* SbAsSe3 (P21/m): HSE06+SOC electrical conductivity per relaxation time σ/τ of the undoped material at room temperature 9.3e-05 ×10¹⁸ per Ω m s, electrical conductivity per relaxation time σ/τ of the undoped material at 600 K 0.044 ×10¹⁸ per Ω m s, electrical conductivity per relaxation time σ/τ of the undoped material at 900 K 0.44 ×10¹⁸ per Ω m s
* WMoSe4 (Cmm2): r²SCAN+SOC (remark: The undoped crystal's own electrons and holes change the coefficient by 10 μV/K or more up to 10¹⁸ per cm³ at 900 K, and the second set's often at heavier doping and lower temperature too. Those values hang on the gap, and on giving electrons and holes the same relaxation time. r2SCAN usually makes a gap too narrow. HSE06 gives these bands a gap of 1.43 eV) electrical conductivity per relaxation time σ/τ of the undoped material at 600 K 0.00023 ×10¹⁸ per Ω m s, electrical conductivity per relaxation time σ/τ of the undoped material at 900 K 0.014 ×10¹⁸ per Ω m s
* Pt3In7 (Im-3m): r²SCAN+SOC (remark: The undoped crystal's own electrons and holes change the coefficient by 10 μV/K or more up to 10²¹ per cm³ at 300 K, up to 10²¹ at 600 K and up to 10²¹ at 900 K, and the second set's often at heavier doping and lower temperature too. Those values, of which some even have their sign reversed, hang on the overlap, and on giving electrons and holes the same relaxation time. HSE06 gives these bands no gap) electrical conductivity per relaxation time σ/τ of the undoped material at room temperature 390 ×10¹⁸ per Ω m s, electrical conductivity per relaxation time σ/τ of the undoped material at 600 K 390 ×10¹⁸ per Ω m s, electrical conductivity per relaxation time σ/τ of the undoped material at 900 K 380 ×10¹⁸ per Ω m s
* Cu3VTe2S2 (Cmm2): r²SCAN+SOC (remark: The undoped crystal's own electrons and holes change the coefficient by 10 μV/K or more up to 10¹⁸ per cm³ at 600 K and up to 10¹⁹ at 900 K, and the second set's often at heavier doping and lower temperature too. Those values hang on the gap, and on giving electrons and holes the same relaxation time. r2SCAN usually makes a gap too narrow) electrical conductivity per relaxation time σ/τ of the undoped material at 600 K 0.014 ×10¹⁸ per Ω m s, electrical conductivity per relaxation time σ/τ of the undoped material at 900 K 0.23 ×10¹⁸ per Ω m s
* Ba2TeSe (Pmmn): r²SCAN+SOC electrical conductivity per relaxation time σ/τ of the undoped material at 900 K 0.00012 ×10¹⁸ per Ω m s
* SrYCuTe2S (Cmcm): HSE06+SOC electrical conductivity per relaxation time σ/τ of the undoped material at 600 K 0.00013 ×10¹⁸ per Ω m s, electrical conductivity per relaxation time σ/τ of the undoped material at 900 K 0.0074 ×10¹⁸ per Ω m s
* BaSrAs6 (Cm): r²SCAN+SOC (remark: The undoped crystal's own electrons and holes change the coefficient by 10 μV/K or more up to 10²⁰ per cm³ at 300 K, up to 10²⁰ at 600 K and up to 10²⁰ at 900 K, and the second set's often at heavier doping and lower temperature too. Those values, of which some even have their sign reversed, hang on the overlap, and on giving electrons and holes the same relaxation time. r2SCAN can close a real gap. HSE06 gives these bands a gap of 0.03 eV) intrinsic electrical conductivity in the most conductive direction divided by the relaxation time at room temperature 32 ×10¹⁸ per Ω m s, intrinsic electrical conductivity in the most conductive direction divided by the relaxation time at 600 K 38 ×10¹⁸ per Ω m s, intrinsic electrical conductivity in the most conductive direction divided by the relaxation time at 900 K 47 ×10¹⁸ per Ω m s, intrinsic conductivity per relaxation time σ/τ at room temperature along the second most conductive axis 13 ×10¹⁸ per Ω m s, intrinsic conductivity per relaxation time σ/τ at 600 K along the second most conductive axis 15 ×10¹⁸ per Ω m s, intrinsic conductivity per relaxation time σ/τ at 900 K along the second most conductive axis 18 ×10¹⁸ per Ω m s
* W3MoSe4S4 (P3m1): r²SCAN+SOC (remark: The undoped crystal's own electrons and holes change the coefficient by 10 μV/K or more up to 10¹⁹ per cm³ at 900 K, and the second set's often at heavier doping and lower temperature too. Those values hang on the gap, and on giving electrons and holes the same relaxation time. r2SCAN usually makes a gap too narrow. HSE06 gives these bands a gap of 0.96 eV) electrical conductivity per relaxation time σ/τ of the undoped material at 600 K 0.0051 ×10¹⁸ per Ω m s, electrical conductivity per relaxation time σ/τ of the undoped material at 900 K 0.090 ×10¹⁸ per Ω m s
* Ag2SiS3 (Cmc21): r²SCAN+SOC intrinsic electrical conductivity in the a direction divided by the relaxation time at 900 K 0.00016 ×10¹⁸ per Ω m s, undoped electrical conductivity over relaxation time along the b axis at 900 K 0.00015 ×10¹⁸ per Ω m s, c-axis electrical conductivity per relaxation time σ/τ of the undoped material at 900 K 0.00021 ×10¹⁸ per Ω m s
* LiSrAs (Pnma): r²SCAN+SOC intrinsic electrical conductivity in the a direction divided by the relaxation time at 900 K 0.00066 ×10¹⁸ per Ω m s, undoped electrical conductivity over relaxation time along the b axis at 900 K 0.0011 ×10¹⁸ per Ω m s, c-axis electrical conductivity per relaxation time σ/τ of the undoped material at 900 K 0.00062 ×10¹⁸ per Ω m s
* antiperovskite Sr3BiN: r²SCAN+SOC (remark: The undoped crystal's own electrons and holes change the coefficient by 10 μV/K or more up to 10¹⁸ per cm³ at 600 K and up to 10¹⁹ at 900 K, and the second set's often at heavier doping and lower temperature too. Those values hang on the gap, and on giving electrons and holes the same relaxation time. r2SCAN usually makes a gap too narrow. HSE06 gives these bands a gap of 0.58 eV) electrical conductivity per relaxation time σ/τ of the undoped material at room temperature 0.0012 ×10¹⁸ per Ω m s, electrical conductivity per relaxation time σ/τ of the undoped material at 600 K 0.10 ×10¹⁸ per Ω m s, electrical conductivity per relaxation time σ/τ of the undoped material at 900 K 0.59 ×10¹⁸ per Ω m s
* Hg2CdTe3 (Cc): r²SCAN+SOC (remark: The undoped crystal's own electrons and holes change the coefficient by 10 μV/K or more up to 10¹⁹ per cm³ at 300 K, up to 10¹⁹ at 600 K and up to 10²⁰ at 900 K, and the second set's often at heavier doping and lower temperature too. Those values, of which some even have their sign reversed, hang on the gap, and on giving electrons and holes the same relaxation time. r2SCAN can close a real gap. HSE06 gives these bands a gap of 0.18 eV) undoped σ/τ along the least conducting axis at room temperature 0.46 ×10¹⁸ per Ω m s, undoped σ/τ along the least conducting axis at 600 K 1.2 ×10¹⁸ per Ω m s, undoped σ/τ along the least conducting axis at 900 K 2.2 ×10¹⁸ per Ω m s